[r2SCAN ΔSCF on r2SCAN+rVV10 geometries] HfO2(-111) (monoclinic, fluorinated, F coverage 18.3 nm⁻²), C atom (bonded to 3 H and N; C-N 1.49 Å) of intact adsorbed Ta(NMe2)5, coverage 0.76 per nm² (remark: its lab check passed, but had no case like this; the surface is metastable, as it has a lower form; a bond of the surface opens): C 1s BE (vs. E_vac of the adsorbate-free surface, one-point calibration to experiment) = 292.10 eV